Calculated properties

amorphous mixed oxide of indium, gallium and zinc in the atomic proportions 2:1:1, O atom (bonded to 1 In and 2 Ga at 1.88 to 2.15 Å), undefected host, quenched structure no. 5; r2SCAN with semicore states (remark: such values missed their lab check; a learned potential made the glass); quadrupole coupling C_Q of ¹⁷O 4.40 MHz
amorphous InGaZnO$_{4}$ with a low mass density of 4.75 g cm⁻³, O atom (bonded to 1 In and 2 Zn; 3.89 Å from the defect) at an O vacancy (charge +2; the missing O was bonded to 1 In, 1 Ga and 1 Zn; nearest metals Zn at 2.0 Å, In at 2.3 Å, Ga at 2.9 Å, Zn at 3.2 Å and Ga at 3.3 Å); LAK on r2SCAN geometries (remark: such values missed their lab check; a learned potential made the glass; the sign means little, as η is near 1); quadrupole coupling C_Q of ¹⁷O 2.65 MHz
amorphous In-Ga oxide (In:Ga = 1:1), O atom (bonded to 3 In; 3.85 Å from the defect) at interstitial H (charge -1; as a hydroxyl; nearest metals Ga at 2.5 Å, In at 2.6 Å, Ga at 2.8 Å, In at 3.2 Å and In at 3.3 Å); r²SCAN (remark: such values missed their lab check; a learned potential made the glass; metals trap two of the electrons, and in HSE06 such forms are almost never as stable as charge +1); quadrupole coupling C_Q of ¹⁷O 4.63 MHz; field-gradient asymmetry η 0.66
gallium zinc oxide (amorphous, 2 Ga per 1 Zn), O atom (bonded to 2 Ga and 1 Zn at 1.87 to 2.08 Å) (the higher in coupling of 2 such), undefected host, quenched structure no. 1; HSE06 on r2SCAN geometries (remark: such values missed their lab check; a learned potential made the glass); quadrupole coupling C_Q of ¹⁷O 5.60 MHz
amorphous mixed oxide of indium, gallium and zinc in the atomic proportions 2:3:1, O atom (bonded to 3 In and 1 Zn at 2.08 to 2.19 Å), undefected host, quenched structure no. 1; HSE06 on r2SCAN geometries (remark: such values missed their lab check; a learned potential made the glass); quadrupole coupling C_Q of ¹⁷O 3.38 MHz
amorphous mixed oxide of indium, gallium and zinc in the atomic proportions 1:1:2, O atom (bonded to 2 In and 2 Zn at 1.96 to 2.30 Å), undefected host, quenched structure no. 1; r²SCAN (remark: such values missed their lab check; a learned potential made the glass); quadrupole coupling C_Q of ¹⁷O -1.89 MHz; field-gradient asymmetry η 0.72
indium gallium oxide (amorphous, 3 In per 1 Ga), O atom (bonded to 2 In and 1 Ga; 2.98 Å from the defect) at an O vacancy (charge 0; the missing O was bonded to 2 In and 1 Ga; nearest metals Ga at 1.6 Å, In at 2.0 Å, In at 2.2 Å, Ga at 3.0 Å and In at 3.5 Å); r²SCAN (remark: such values missed their lab check; a learned potential made the glass); quadrupole coupling C_Q of ¹⁷O 6.10 MHz; field-gradient asymmetry η 0.48
amorphous mixed oxide of indium, gallium and zinc in the atomic proportions 1:3:6, O atom (neighbours Ga at 1.91 Å (which has 3 O), Ga at 1.94 Å (4 O), Zn at 2.02 Å (4 O), Zn at 2.04 Å (5 O); 2.7 Å from the defect) at interstitial H (charge -1; as H on metal; nearest metals Ga at 1.6 Å, In at 2.4 Å, Zn at 2.9 Å, Ga at 2.9 Å and Ga at 3.0 Å); LAK on r2SCAN geometries (remark: such values missed their lab check; a learned potential made the glass; usually not the lowest form at this charge); quadrupole coupling C_Q of ¹⁷O -2.22 MHz; field-gradient asymmetry η 0.27
amorphous In-Ga-Zn oxide (In:Ga:Zn = 2:2:1), O atom (bonded to 2 Ga and 1 Zn at 1.85 to 2.00 Å), defect-free, quenched sample 1; r²SCAN (remark: such values missed their lab check; a learned potential made the glass); quadrupole coupling C_Q of ¹⁷O 5.15 MHz; field-gradient asymmetry η 0.48
amorphous mixed oxide of indium, gallium and zinc in the atomic proportions 1:3:2, O atom (bonded to 1 In and 2 Ga at 1.85 to 2.15 Å), undefected host, quenched structure no. 3; LAK on r2SCAN geometries (remark: such values missed their lab check; a learned potential made the glass); quadrupole coupling C_Q of ¹⁷O 4.18 MHz
gallium zinc oxide (amorphous, 5 Ga per 1 Zn), O atom (bonded to 2 Ga and 1 Zn at 1.82 to 2.09 Å), undefected host, quenched structure no. 2; LAK on r2SCAN geometries (remark: such values missed their lab check; a learned potential made the glass); quadrupole coupling C_Q of ¹⁷O 5.43 MHz
amorphous mixed oxide of indium, gallium and zinc in the atomic proportions 10:1:1, O atom (bonded to 2 In and 1 Ga; 3.65 Å from the defect) at an O vacancy (charge +2; the missing O was bonded to 3 In; nearest metals In at 1.7 Å, In at 2.3 Å, In at 2.4 Å, In at 3.1 Å and In at 3.3 Å); HSE06 on r2SCAN geometries (remark: such values missed their lab check; a learned potential made the glass; includes a lasting rearrangement of the glass; the sign means little, as η is near 1); quadrupole coupling C_Q of ¹⁷O 5.20 MHz
amorphous In-Zn oxide (In:Zn = 1:3), O atom (bonded to 1 In and 3 Zn; 3.71 Å from the defect) at interstitial H (charge +1; as a hydroxyl; nearest metals Zn at 2.3 Å, In at 2.7 Å, Zn at 2.7 Å, Zn at 2.8 Å and In at 2.8 Å); HSE06 on r2SCAN geometries (remark: such values missed their lab check; a learned potential made the glass); quadrupole coupling C_Q of ¹⁷O 2.46 MHz
indium zinc oxide (amorphous, 1 In per 5 Zn), O atom (of a hydroxyl; neighbours Zn at 2.02 Å (which has 4 O), Zn at 2.04 Å (4 O), Zn at 2.20 Å (5 O); H at 0.972 Å; 0.97 Å from the defect) at interstitial H (charge +1; as a hydroxyl; nearest metals Zn at 2.4 Å, Zn at 2.4 Å, Zn at 2.6 Å, Zn at 2.7 Å and Zn at 2.7 Å); r²SCAN (remark: such values missed their lab check; a learned potential made the glass); quadrupole coupling C_Q of ¹⁷O -6.36 MHz; field-gradient asymmetry η 0.49
amorphous mixed oxide of indium, gallium and zinc in the atomic proportions 1:2:1, O atom (bonded to 1 In and 2 Ga at 1.85 to 2.22 Å), undefected host, quenched structure no. 2; HSE06 on r2SCAN geometries (remark: such values missed their lab check; a learned potential made the glass); quadrupole coupling C_Q of ¹⁷O 6.55 MHz
indium zinc oxide (amorphous, 1 In per 1 Zn), O atom (bonded to 3 In and 1 Zn; 3.87 Å from the defect) at interstitial H (charge -1; as a hydroxyl; nearest metals Zn at 2.4 Å, Zn at 2.4 Å, Zn at 2.5 Å, In at 2.7 Å and In at 3.0 Å); HSE06 on r2SCAN geometries (remark: such values missed their lab check; a learned potential made the glass; it may ionize in a larger cell; metals trap two of the electrons, and in HSE06 such forms are almost never as stable as charge +1); quadrupole coupling C_Q of ¹⁷O 3.25 MHz
amorphous mixed oxide of indium, gallium and zinc in the atomic proportions 1:1:4, O atom (bonded to 1 Ga and 3 Zn; 3.25 Å from the defect) at an O vacancy holding one H (charge +1; as H on metal; the missing O was bonded to 1 In, 1 Ga and 2 Zn; nearest metals Ga at 1.9 Å, Zn at 2.0 Å, In at 2.5 Å, Zn at 2.6 Å and Zn at 3.3 Å); HSE06 on r2SCAN geometries (remark: such values missed their lab check; a learned potential made the glass); quadrupole coupling C_Q of ¹⁷O 2.32 MHz
In$_{2}$O$_{3}$ with an amorphous structure, O atom (bonded to 4 In; 3.81 Å from the defect) at an O vacancy (charge +2; the missing O was bonded to 3 In; nearest metals In at 2.1 Å, In at 2.1 Å, In at 2.3 Å, In at 3.5 Å and In at 3.6 Å); HSE06 on r2SCAN geometries (remark: such values missed their lab check; a learned potential made the glass; includes a lasting rearrangement of the glass); quadrupole coupling C_Q of ¹⁷O 2.31 MHz
amorphous mixed oxide of indium, gallium and zinc in the atomic proportions 3:1:2, O atom (bonded to 2 In and 2 Zn at 1.86 to 2.35 Å), undefected host, quenched structure no. 3; HSE06 on r2SCAN geometries (remark: such values missed their lab check; a learned potential made the glass); quadrupole coupling C_Q of ¹⁷O -3.24 MHz
indium zinc oxide (amorphous, 5 In per 1 Zn), O atom (bonded to 4 In; 3.80 Å from the defect) at an O vacancy holding one H (charge +1; as H on metal; the missing O was bonded to 4 In; nearest metals In at 2.2 Å, In at 2.3 Å, In at 2.5 Å, In at 2.7 Å and Zn at 2.9 Å); r²SCAN (remark: such values missed their lab check; a learned potential made the glass); quadrupole coupling C_Q of ¹⁷O -2.35 MHz; field-gradient asymmetry η 0.16
amorphous mixed oxide of indium, gallium and zinc in the atomic proportions 4:2:3, O atom (bonded to 2 In, 1 Ga and 1 Zn at 1.90 to 2.17 Å), undefected host, quenched structure no. 1; r²SCAN (remark: such values missed their lab check; a learned potential made the glass); quadrupole coupling C_Q of ¹⁷O 1.70 MHz; field-gradient asymmetry η 0.37
amorphous Ga2O3, O atom (bonded to 3 Ga at 1.83 to 2.00 Å), defect-free, quenched sample 4; LAK on r2SCAN geometries (remark: such values missed their lab check; a learned potential made the glass); quadrupole coupling C_Q of ¹⁷O 5.84 MHz
amorphous mixed oxide of indium, gallium and zinc in the atomic proportions 3:1:1, O atom (bonded to 4 In; 2.91 Å from the defect) at an O vacancy holding one H (charge +1; as H on metal; the missing O was bonded to 1 In and 3 Zn; nearest metals Zn at 2.0 Å, Zn at 2.1 Å, Zn at 2.4 Å, In at 2.5 Å and In at 3.0 Å); LAK on r2SCAN geometries (remark: such values missed their lab check; a learned potential made the glass); quadrupole coupling C_Q of ¹⁷O 2.97 MHz
gallium zinc oxide (amorphous, 1 Ga per 1 Zn), O atom (bonded to 1 Ga and 2 Zn at 1.81 to 1.93 Å), undefected host, quenched structure no. 1; LAK on r2SCAN geometries (remark: such values missed their lab check; a learned potential made the glass); quadrupole coupling C_Q of ¹⁷O 4.46 MHz
indium zinc oxide (amorphous, 2 In per 1 Zn), O atom (bonded to 3 In and 1 Zn at 1.90 to 2.28 Å), undefected host, quenched structure no. 2; r²SCAN (remark: such values missed their lab check; a learned potential made the glass); quadrupole coupling C_Q of ¹⁷O -0.90 MHz; field-gradient asymmetry η 0.29
amorphous mixed oxide of indium, gallium and zinc in the atomic proportions 2:1:2, O atom (bonded to 3 In; 2.83 Å from the defect) at interstitial H (charge -1; as a hydroxyl; nearest metals In at 2.6 Å, Zn at 2.7 Å, In at 2.7 Å, In at 2.7 Å and In at 2.8 Å); r²SCAN (remark: such values missed their lab check; a learned potential made the glass; it may ionize in a larger cell; metals trap two of the electrons, and in HSE06 such forms are almost never as stable as charge +1; includes a lasting rearrangement of the glass); quadrupole coupling C_Q of ¹⁷O 4.44 MHz; field-gradient asymmetry η 0.63